First-principles data

Task: estimate the HSE06 result for an O vacancy with added 2 H near the interface of SiO2 on 4H-SiC(11-20) (0.6 Å into the amorphous SiO2 from interface 1) (remark: one site in one model; one charge is only metastable; the passivant doesn't stay bonded at the defect; a nearby site is lower; a lower state of another sort isn't counted; the defect moves or rebonds away from this site; this method missed its lab check).
Answer: thermodynamic charge-state transition energy (+2/+1) measured from the valence band top of 4H-SiC -0.56 eV